Calculated properties

crystal & space group & system & functional & remark & result \\
\hline
FeCo3Pd2(11-20) surface & P3m1, No. 156 & 7.8 Å thin film & HSE & doubtful: it includes the strain energy of another functional's geometry & surface energy per unit area 1.56 J m-2 \\
L12 Fe3Pd & Pm-3m & - & r²SCAN & - & electronic density of states near the Fermi level (within about 0.4 eV) 0.888 states/eV per atom; spin polarisation near the Fermi level -72.16 %; largest atomic spin magnetic moment 3.076 μB; orbital contribution to the magnetic moment of the most magnetic element 0.045 μB \\
La4YCu5(110) surface & P4/mmm, No. 123 & 10.0 Å thin film & HSE & - & calculated band-gap energy 0.00 eV \\
Sc2IrCo3 & R-3m, No. 166 & neutral Sc vacancy defect, pure-element reservoirs, 24-atom supercell & optPBE-vdW & - & formation enthalpy 2.88 eV \\
ordered PtGe0.5Sn0.5(100) surface & Pmmn, No. 59 & 7.9 Å thin film & rVV10 & doubtful: it includes the strain energy of another functional's geometry & surface energy per unit area 1.11 J m-2 \\
Sr2Rh3Sb4(001) surface & Fmmm, No. 69 & 13.3 Å thin film & HSE & - & electronic density of states near the Fermi level (within about 0.2 eV) 0.478 states/eV per atom \\
Pb3Zn2S2Te3 & Cm, No. 8 & - & vdW-DF-cx & - & calculated largest energy gap near the Fermi level 0.719 eV; calculated gap between the highest occupied and lowest unoccupied levels 0.719 eV \\
Hf2TiV2Se10 & P-3m1, No. 164 & neutral interstitial Li atom, 45-atom supercell & LDA & - & electronic density of states near the Fermi level (within about 0.4 eV) 0.557 states/eV per atom; spin polarisation near the Fermi level 43.30 %; net spin magnetization integrated over the cell 6.657 μB; largest atomic spin magnetic moment 1.203 μB \\